Ta₃Co₄Rh (Cmmm) by LDA => DOS within ~0.4 eV of E_F 0.981 states/eV per atom
MgMnPt₂ (Pmmm), at p = 4.5 GPa by r²SCAN => DOS within ~0.4 eV of E_F 0.287 states/eV per atom, maximum zone-centre phonon frequency ω_max of the modelled cell 315.0 cm^-1, maximum atom-resolved spin moment 4.164 Bohr magnetons